Calculated properties

crystal  symmetry  system  theory  result
Cr₂AsBr  P3m1  at 4 GPa  rVV10  density of states at the Fermi level 0.616 states/eV per atom; ⟨vF⟩ 2.662 10⁵ m/s; electron spin polarization in an energy window around EF 16.81 %; maximum atom-resolved spin moment 2.162 μB
ordered Sr₀.₅Ca₀.₅RuO₃  I4̄2m  -  PBE  unit cell dimension a 5.494 Å; cell parameter along the c axis 8.003 Å; theoretical density 5.854 g/cm^3; average nearest-neighbor distance ⟨dNN⟩ 2.097 Å; min. Sr–1NN distance 2.565 Å; maximum first-shell bond length around strontium 2.747 Å
TiTaMo₆  P4/mmm  +1% uniaxial strain along [100]  PBE  average volume per atom 16.1 Å³/atom
CuBiS₃  C2/m  at 6 GPa  PBEsol  enthalpy relative to the R3̄c phase -149.0 meV/atom